Q: What does r²SCAN+rVV10//rev-vdW-DF2 give for cyclo[CH2CH2CH2CH2CH2] adsorbate on the Si-terminated (10-12) surface of NbSi2 (remark: the same calculation in rev-vdW-DF2 missed its lab check)?
A: The adsorption energy (negative if bound) is -0.44 eV and the formation energy (against CH4(g) and H2(g)) is 3.49 eV.

Q: What does ωB97M-V//r²SCAN+rVV10 give for H2O2 adsorbate on a hydroxylated α-Al2O3(0001) surface with a bridging OH coverage of 15.3 per nm² (coverage 0.73 per nm², intact) (remark: not checked against measurements)?
A: The adsorption energy (negative if bound) is -0.73 eV.

Q: What does vdW-DF2 give for 1,3-dimethylimidazol-2-ylidene adsorbed on Mo(110), with half a layer of O in threefold hollows (2×1) (coverage 0.89 per nm², intact) (remark: not checked against measurements)?
A: The adsorption energy (negative if bound) is -1.42 eV.

Task: estimate the RPBE-D3//r²SCAN+rVV10 result for HCOOH adsorbed on fluorinated monoclinic HfO2(-111), with 18.3 F per nm² (coverage 0.76 per nm², intact) (remark: not checked against measurements; the surface is metastable, as it has a lower form; a bond of the surface opens).
Answer: adsorption energy (negative if bound) -0.73 eV

Q: What does vdW-DF2 give for SiCl4/Ru(0001), clean surface (coverage 0.99 per nm², intact) (remark: the same calculation in r2SCAN+rVV10 missed its lab check; at best metastable, as a reacted form is lower in r2SCAN+rVV10)?
A: The adsorption energy (negative if bound) is -0.40 eV.

Task: estimate the ωB97M-V//r²SCAN+rVV10 result for HNEt2 adsorbed on α-quartz SiO2(0001) with 9.7 geminal silanols per nm² (coverage 0.70 per nm², intact) (remark: the same calculation in r2SCAN+rVV10 missed its lab check; at best metastable, as a reacted form is lower in r2SCAN+rVV10).
Answer: adsorption energy (negative if bound) -0.72 eV

Q: What does rev-vdW-DF2//r²SCAN+rVV10 give for AlMe2(OiPr) adsorbed on bare anatase TiO2(101) (coverage 0.86 per nm², intact) (remark: not checked against measurements; counts from the monomer, though the vapour can be largely dimers)?
A: The adsorption energy (negative if bound) is -2.29 eV.

Task: estimate the r²SCAN+rVV10 result for NF3 adsorbed on 4H-SiC(0001) with monolayer H termination of the top Si atoms (coverage 1.02 per nm², intact) (remark: not checked against measurements).
Answer: adsorption energy (negative if bound) -0.13 eV

Task: estimate the rev-vdW-DF2//r²SCAN+rVV10 result for atomic F adsorbed on bare amorphous InGaZnO4 (coverage 0.86 per nm²) (remark: not checked against measurements; one small patch, and a learned potential made the glass).
Answer: adsorption energy (negative if bound) -2.81 eV and adsorption energy (against half a free F2 molecule) -1.64 eV

Q: What does r²SCAN+rVV10 give for MeOH adsorbed on bare Si0.5Ge0.5(100), with buckled dimers (p(2×2)) (coverage 0.82 per nm², intact) (remark: this method missed its lab check; one random arrangement of the alloy)?
A: The adsorption energy (negative if bound) is -1.18 eV.

Q: What does rev-vdW-DF2//r²SCAN+rVV10 give for EtOH adsorbed on a free sheet of graphene (coverage 0.77 per nm², intact)?
A: The adsorption energy (negative if bound) is -0.26 eV.

Q: What does rev-vdW-DF2 give for WF6 on W(110) with one threefold-hollow O per two surface W atoms in a (2×1) arrangement (coverage 0.88 per nm², intact) (remark: not checked against measurements)?
A: The adsorption energy (negative if bound) is -0.23 eV.

Task: estimate the rev-vdW-DF2 result for Co(iPr-amd)2 adsorbed on Si-terminated CoSi2(111) precovered with 5.4 Cl per nm² (1.49 nm² cell, iPr-amd: N,N'-diisopropylacetamidinate) (remark: this method missed its lab check on clean surfaces; includes a transfer of charge that depends on the cell, and is probably overstated).
Answer: adsorption energy (negative if bound) -2.14 eV

Q: What does CCSD(T)-corrected RPA+rSE//r²SCAN+rVV10 give for EtOH adsorbed on Si(100)-(2×1), with one Cl on each dimer atom (coverage 0.85 per nm², intact) (remark: not checked against measurements)?
A: The adsorption energy (negative if bound) is -0.24 eV.

Task: estimate the r²SCAN+rVV10 result for AlMe2(OiPr) adsorbed on hydroxylated hexagonal La2O3(0001), with 10.0 OH per nm² (coverage 0.83 per nm², intact) (remark: not checked against measurements; one of several forms of this termination; counts from the monomer, though the vapour can be largely dimers; the surface is metastable, as it has a lower form).
Answer: adsorption energy (negative if bound) -2.96 eV

Task: estimate the rev-vdW-DF2 result for AlI3 adsorbed on the Al-terminated Al3Ta(110) surface (remark: this method missed its lab check).
Answer: adsorption energy (negative if bound) -2.66 eV and formation energy (against Al(s), HI(g) and H2(g)) -5.38 eV